Simulation summary

With HSE06 on r2SCAN+rVV10 geometries, we obtain for Al0.75Sc0.25N in the flat-layer P6_3/mmc-type hexagonal structure (planarity imposed), cation sites 6.25% occupied by Si and 2.08% vacant for charge neutrality (on a wurtzite-phase (0001) template at -2% epitaxial strain, single quasirandom Al32Sc12Si3N48 supercell) (remark: not checked against measurements) a ΔE vs. wurtzite film of 416.5 meV per formula unit.
With r2SCAN, we obtain for a gallium vacancy near the interface of SiO2 with the (1-100) surface of GaN (1.5-Å depth into GaN relative to interface 2, bonded to 4 N atoms) (remark: one site in one model; a metastable level in HSE06; the defect moves or rebonds away from this site; the same calculation in HSE06 missed its lab check) a (+3/+2) charge transition level above the VBM of GaN of 0.19 eV, a (+3/0) charge transition level above the VBM of GaN of 0.12 eV and a (+2/+1) charge transition level above the VBM of GaN of 0.07 eV.
With LAK on r2SCAN geometries, we obtain for an O atom (bonded to 1 In and 3 Zn; 3.39 Å from the defect) at an O vacancy (charge 0; the missing O was bonded to 1 In and 3 Zn; nearest metals Zn at 1.7 Å, Zn at 1.8 Å, In at 2.2 Å, Zn at 2.7 Å and In at 3.0 Å) in a-In-Zn-O (cation ratio In:Zn = 1:2) (remark: such values missed their lab check; a learned potential made the glass; it may ionize in a larger cell; includes a lasting rearrangement of the glass; the sign means little, as η is near 1) a nuclear quadrupole coupling constant C_Q of ¹⁷O of 1.94 MHz.
Calculations on a Ga atom (bonded to 4 O; 3.67 Å from the defect) at interstitial H (charge +1; as a hydroxyl; nearest metals Ga at 2.4 Å, Zn at 2.5 Å, Zn at 2.5 Å, Ga at 2.6 Å and Ga at 2.8 Å) in a-Ga-Zn-O (cation ratio Ga:Zn = 5:1) with r2SCAN (remark: such values missed their lab check; a learned potential made the glass) yield a ⁷¹Ga NMR quadrupolar coupling parameter C_Q of -19.8 MHz and an EFG asymmetry parameter η of 0.56.
Calculations on the aqueous-phase reaction [Sn(C2H9N2)(OH)(H2O)2]²⁺ + C2H8N2 → [Sn(C2H8N2)(C2H9N2)(OH)]²⁺ + 2 H2O (ligand, in any protonation state: ethylenediamine) with PBE0-D3(BJ)/SMD//B3LYP-D4 with 12 explicit outer waters (remark: the same calculation in ωB97M-V/SMD missed its lab check; the method's mean absolute error on like measurements is 3.3 log units; a structure keeps a stray imaginary mode) yield a log10 of the association constant at 25 °C of 7.3.
Calculations on a freestanding rutile-type GeO2 (P42/mnm) nanosheet with (100) faces and a thickness of 6 cation layers (cell: 2×2, cell area: 51 Å², H2O uptake: 5 per face per cell) with one-shot HSE06 on r2SCAN+rVV10 orbitals and geometries (remark: not checked against measurements; some molecules are loosely bound and turn easily; sensitive to the arrangement of H) yield an ionization energy shift with respect to the bare film (referenced to the bulk band edge, average of both faces) of -2.10 eV.
With a collision-limit estimate on PBE0-D3(BJ), we obtain for the gas-phase reaction Ti(iBu)(OMe)3 → Ti(OMe)3 + iBu (remark: not checked against measurements) a log10 k∞ (s⁻¹), upper bound, 200 °C of -3.1, a log10 k∞ (s⁻¹), upper bound, 300 °C of 1.1 and a log10 k∞ (s⁻¹), upper bound, 400 °C of 4.1.
Calculations on La impurity in titanium diboride (space group P6/mmm, No. 191) (chemical potentials bounded by the elemental phases or spontaneous vacancy formation, competing compounds not considered) with PBEsol on r2SCAN geometries (remark: the same calculation in r2SCAN missed its lab check; may not be converged with the cell's size; this route is in doubt) yield an equilibrium Ea for Ti-vacancy-assisted diffusion from the ground-state site, Ti-rich of 11.19 eV and an equilibrium activation energy for diffusion by the Ti vacancy mechanism, relative to its most stable site (B-rich limit) of 7.80 eV.
Calculations on random substitution of ruthenium by germanium in elemental ruthenium (space group P6_3/mmc, No. 194) (c = 3.1/100 per lattice site, no phonons, direction-averaged) with r2SCAN + Kubo-Greenwood on PBEsol geometries yield a residual electrical resistivity of 23.6 micro-ohm cm and a ρ_res/c (c = defect concentration) of 7.6 μΩ cm per % of sites.
Calculations on a WS2 multilayer of 6 layers stacked AbA/CaC/BcB/CaC/AbA/BcB from the bottom up (stacking listed bottom to top, anions in uppercase) with r2SCAN+rVV10 (remark: not checked against measurements) yield a valence-band maximum (VBM) at Γ vs. vacuum above the slab of -5.403 eV, a fraction of the VBM probability density in layer 1 from the bottom of 2 %, a fraction of the VBM probability density in layer 2 from the bottom of 7 %, a fraction of the VBM probability density in layer 3 from the bottom of 15 %, a fraction of the VBM probability density in layer 4 from the bottom of 30 % and a fraction of the VBM probability density in layer 5 from the bottom of 35 %.
With ωB97X-D3(BJ), we obtain for the product-side complex of the gas-phase protolysis PtF6 + (CH3)2NNH2 = Pt(CH3N(CH3)NH)F5 + HF (on the triplet surface) a distance between the Pt and F atoms whose bond is broken in the reaction of 3.69 Å, a MBO(Pt–F) for the bond broken during the reaction of 0.02, a distance between the H and N atoms whose bond is broken in the reaction of 2.77 Å, a MBO(H–N) for the bond broken during the reaction of 0.00, a Pt–N distance (bond formed in the reaction) of 2.03 Å and a Pt-N MBO (bond formed on reaction) of 0.69.
With r2SCAN, we obtain for a free-standing (100) slab, 0.5 nm thick, of gold dialuminide (space group Fm-3m, No. 225) (3 atomic planes thick, aluminum outermost on each side) a geometry-optimised interlayer separation (layers 1 and 2 from the top) of 1.515 Å and a geometry-optimised interlayer separation (layers 2 and 3 from the top) of 1.515 Å.
Calculations on an O atom (bonded to 1 Ga and 2 Zn; to 1 Ga and 3 Zn without the defect; 1.58 Å from the defect) at an O vacancy holding two H (charge +2; as one H on metal and a hydroxyl; the missing O was bonded to 1 Ga and 3 Zn; nearest metals Zn at 1.7 Å, Zn at 2.0 Å, Zn at 2.9 Å, Ga at 3.0 Å and Zn at 3.1 Å) in a-Ga-Zn-O (cation ratio Ga:Zn = 1:2) with r2SCAN (remark: such values missed their lab check; a learned potential made the glass; includes a lasting rearrangement of the glass) yield a nuclear quadrupole coupling constant C_Q of ¹⁷O of -3.00 MHz and an EFG asymmetry parameter η of 0.64.
Calculations on the C interstitial in zirconium disilicide (space group Cmcm, No. 63) (most stable site, C taken from diamond) with r2SCAN+rVV10 on rescaled r2SCAN geometries (remark: not checked against measurements) yield an energy of solution ΔE_sol (ZPE not included) of 2.72 eV.
Calculations on interstitial H in a stack of amorphous ZrO2 between TiN(001) electrodes with 5.2 extra O per nm² (located in the electrode at a distance of 2.7 Å from interface #1, areal concentration 8.6×10¹³ cm⁻²) with PBEsol (remark: one site in one model; only its sign was checked against measurements) yield an electron injection barrier shift (positive = EWF increase) of -0.04 eV.
Calculations on Be-substituted Pbca Hf0.5Zr0.5O2 (antipolar orthorhombic), Be/(all cations) = 3.12%, compensating O vacancy site fraction = 1.56% (Zr16Hf15BeO63 SQS supercell, one configuration, matched to the polar phase's (001) plane at -2% biaxial strain, own lowest-energy orientation) with r2SCAN+rVV10 yield a V per cation of 33.32 Å³ and a mean biaxial stress (tension positive) of 0.2 GPa.
With r2SCAN, we obtain for an O atom (bonded to 1 In and 2 Zn; 3.45 Å from the defect) at interstitial H (charge +1; as a hydroxyl; nearest metals In at 2.4 Å, Zn at 2.4 Å, In at 2.7 Å, Zn at 2.7 Å and In at 2.7 Å) in a-In-Zn-O (cation ratio In:Zn = 1:1) (remark: such values missed their lab check; a learned potential made the glass) a nuclear quadrupole coupling constant C_Q of ¹⁷O of -4.17 MHz and an EFG asymmetry parameter η of 0.40.
Calculations on a missing oxygen atom with 2 added hydrogen atoms near the interface of o-HfO2(100) on a-SiO2 (d = 0.7 Å from interface 1, in the o-HfO2 region) with r2SCAN (remark: one site in one model; not checked against measurements) yield an E_bind(2 H) referenced to free atoms, positive for binding, q = +1 for both initial and final states of 4.77 eV, an E_bind(2 H) referenced to free atoms, positive for binding, q = 0 for both initial and final states of 6.10 eV and a binding energy (positive if bound) relative to 2 free H atoms (Fermi level at the CBM of orthorhombic HfO2) of 6.10 eV.
With LAK on r2SCAN geometries, we obtain for a Ga atom (bonded to 4 O at 1.83 to 1.89 Å) in Ga2O3 (amorphous) (quenched structure 5, no defects) (remark: such values missed their lab check; a learned potential made the glass; the sign means little, as η is near 1) a ⁷¹Ga NMR quadrupolar coupling parameter C_Q of 14.8 MHz.
Calculations on substitutional Ru on the Zn site in wurtzite zinc monoxide (space group P6_3mc, No. 186) (charge 0, spin 2, about Cs symmetry, nucleus: Ru with 4 O at 2.08 to 2.21 Å, part of the defect and with the most spin) with PBEsol on HSE06 geometries yield an atomic spin population (Voronoi partitioning) of 3.111 electrons.
With HSE06, we obtain for Ge on Si's site next to Ge on Si's site in β-Si3N4 (space group P63/m) (charge -1, spin 1/2, about C1 symmetry, nucleus: Si with 4 N at 1.73 to 1.74 Å, 4.51 Å from the atom with the most spin) (remark: this charge is never the stable one; the isotropic part lacks core polarization) a ²⁹Si principal hyperfine coupling constant (smallest in magnitude) of -19.6 MHz, a ²⁹Si principal hyperfine coupling constant (intermediate in magnitude) of -19.6 MHz and a largest-magnitude principal value of the ²⁹Si hyperfine tensor of -22.7 MHz.
With ωB97M-V/SMD//B3LYP-D4, we obtain for Ge–Ge scission by HF in aqueous media (germanium modeled as the GeH2(GeH3)–GeH3 cluster) (direct mechanism with no adduct intermediate, 4 additional explicit waters, etchant concentration 1 mol/L) (remark: this method missed its lab check; a structure keeps a stray imaginary mode; ωB97M-V's barriers for Ge and SiGe are far above those from measured etch rates) an effective activation Gibbs energy at 25 °C (maximum rise above the lowest preceding minimum, reactants included) of 152.4 kJ mol⁻¹, a per-bond log10 TST rate (rate in s⁻¹) for 1 M etchant at T = 25 °C of -13.9 and a log_10 of the per-bond second-order Eyring rate constant (M⁻¹ s⁻¹) at 25 °C in the dilute limit of -13.9.
Calculations on the band of the bend of OH bonded to two Zn (mixed with the bend of OH bonded to Ga; bend of OH bonded to Al and Zn; the higher in wavenumber of 2 such; one mode per cell) at the reacting site after the step O-AlCl2* + H2O → O-AlCl(OH)* + HCl (earlier: AlCl3 monomer binds at O-H and loses Cl as HCl) on amorphous InGaZnO4 with 6.9 OH/nm² (1.2 nm² per periodic cell) with r2SCAN+rVV10 (remark: not checked against measurements; one small patch, and a learned potential made the glass; noisy force constants; the product may have lower forms) yield an infrared band strength per cell for out-of-plane polarisation of 25 km/mol.
Calculations on the etch step (*O)2SiF2 + ClF3(g) → (*O)SiF3 + *OClF2 (ClF3 breaking the Si-O back bond; once the site has reacted with 1 HF) on amorphous SiO2 with 4.1 OH per nm² (at the Si that starts bonded to F at 1.57, F at 1.58, O at 1.60 and O at 1.61 Å, whose 1.61 Å bond breaks, 1.45 nm² cell) with r2SCAN+rVV10 (remark: one patch of a glass that a learned potential made; one site of one small amorphous model; the surface is metastable, as it has a lower form) yield a new Si-F bond length in the product of 1.58 Å and a new O-Cl bond length in the product of 1.81 Å.
With PBEsol, we obtain for Cl on Si's site near Si on Ti's site in Ti5Si3 (space group P63/mcm) (replacing one 4d Ti atom) (remark: not checked against measurements; probably only metastable against splitting into two defects) a formation energy relative to that of off-center Cl on Ti's site, at the 4d Ti site of -1.02 eV.
Calculations on H interstitial in amorphous In-Sn-O (In:Sn = 9:1) (153-atom model no. 4, EF = E_CBM, chemical potential from ½H2) with DD-PBE0 (remark: a learned potential made the glass; not checked against measurements; includes a lasting rearrangement of the glass) yield a minimum E_form over sites (q = -1, hydroxyl next to 2 trapped electrons) of 0.59 eV.
With HSE06 ΔSCF, we obtain for an added N atom (bonded to 1 Si at 1.78 Å, 1 Zn at 2.04 Å and 2 In at 2.07 to 2.13 Å; 1.3 Å into the amorphous InGaZnO4 from the interface) at an O vacancy with 2 N in place of 2 O beside it (charge 0; 1.0 Å into the amorphous InGaZnO4 from the interface) in a stack of SiO2 on InGaZnO4 (both amorphous) (remark: atoms' shifts narrowly missed their lab check; one small model of the interface; includes a wider rearrangement of the stack) a N 1s core-level binding energy referenced to the a-InGaZnO4 VBM (calibrated against one experimental line) of 394.15 eV.
With HSE06, we obtain for Mg on Si's site next to Ti on Si's site in 4H-SiC (space group P63mc) (in its lowest form at each charge) (remark: not checked against measurements) a (−2/−1) charge transition level above the VBM of 1.14 eV, a rate of change with pressure of ET − EV for the (-1/-2) level of 2 meV/GPa and a d(EC − ET)/dp, -1/-2 level of 0 meV/GPa.
With HSE06 on r2SCAN geometries, we obtain for an O atom (neighbours Zn at 1.87 Å (which has 3 O), Zn at 1.89 Å (4 O), Zn at 1.89 Å (4 O), Zn at 2.20 Å (5 O); 3.66 Å from the defect) at an O vacancy (charge +2; the missing O was bonded to 4 Zn; nearest metals Zn at 2.3 Å, Zn at 2.4 Å, Zn at 2.6 Å, Zn at 3.3 Å and Zn at 3.4 Å) in a-Ga-Zn-O (cation ratio Ga:Zn = 1:5) (remark: such values missed their lab check; a learned potential made the glass) a nuclear quadrupole coupling constant C_Q of ¹⁷O of 3.49 MHz and an EFG asymmetry parameter η of 0.39.
With transition-state theory with Eckart tunneling on PW6B95-D3(BJ)//ωB97X-D3(BJ), we obtain for the gas-phase ligand exchange NiCp(NO) + AlH3 → NiH(NO) + AlH2Cp (remark: not checked against measurements; in ωB97M-V at 300 °C it's limited by the products' separation, so only an upper bound; spin-contaminated; overstated, as the saddle lies below the reactants) a log₁₀[k∞(100 °C)/(cm³ molec⁻¹ s⁻¹)] of -23.6, a log₁₀[k∞(200 °C)/(cm³ molec⁻¹ s⁻¹)] of -20.0, a log₁₀[k∞(300 °C)/(cm³ molec⁻¹ s⁻¹)] of -17.6 and a log₁₀[k∞(400 °C)/(cm³ molec⁻¹ s⁻¹)] of -15.9.
With LAK on r2SCAN geometries, we obtain for an O atom (bonded to 4 Zn; 3.02 Å from the defect) at interstitial H (charge +1; as a hydroxyl; nearest metals Zn at 2.3 Å, Zn at 2.4 Å, Zn at 2.6 Å, Zn at 2.7 Å and Zn at 2.8 Å) in a-In-Zn-O (cation ratio In:Zn = 1:5) (remark: such values missed their lab check; a learned potential made the glass; includes a lasting rearrangement of the glass; the sign means little, as η is near 1) a nuclear quadrupole coupling constant C_Q of ¹⁷O of -3.14 MHz.
Calculations on the reaction O-H* + MnCp2 → O-Mn(C5H5)* + CpH (first ligand exchange) on hydroxylated α-Al2O3(0001) with 15.3 bridging OH/nm² (in-plane supercell area 1.37 nm²) with HSE06-D3(BJ)//r2SCAN+rVV10 (remark: r2SCAN+rVV10 missed its lab check on barriers; a higher saddle may lie on the way; a spin crossing wasn't calculated; the saddle covers only a later part of the step) yield an energy barrier measured from the adsorbed state of 0.17 eV and an ETS relative to separated reactants of -0.45 eV.